First-principles data

K2ScH5 (P4/mmm)
functional: r2SCAN
remark: doubtful
me*: 1.11 m0

trigonal HfTi₂SnS₈ (P3m1), at 1 GPa
functional: r2SCAN+D3(BJ)
me*: 1.02 m0

tetragonal Pb₄CdS₄Te (I4/m), [100] axis strained uniaxially by +0.5%
functional: r2SCAN
me*: 0.24 m0

InTlF6 (R-3)
functional: LDA
remark: doubtful: it relaxed to a cell whose proportions differ from the given one's by over 8%
me*: 0.46 m0

MgCdSSe (R3m)
functional: r2SCAN+SOC
me*: 0.19 m0

trigonal YLuIn₂O₆ (P3̄m1)
functional: HLE16
me*: 0.42 m0

orthorhombic In₃Al₂B₃P₈ (P222)
functional: MS-B86bl
me*: 0.29 m0

rhombohedral CsNa₂Bi (R3̄m)
functional: HSE06
me*: 0.07 m0

orthorhombic sulfuric anhydride (Ama2)
functional: LMBJ
remark: doubtful
me*: 0.95 m0

orthorhombic AuAlO₂ (Pna2₁)
functional: vdW-DF-C09
me*: 0.97 m0

hexagonal ZnSnSSe (P6₃mc)
functional: MS0
me*: 0.45 m0

tetragonal Cs₂ScBr₅ (P4/mmm)
functional: MS0
remark: doubtful
me*: 2.79 m0